With r2SCAN, we obtain for rhombohedral Al5PSb4 [R3m, rhombohedral] (at a pressure of 3 GPa) a relative volume change of -4.437 %.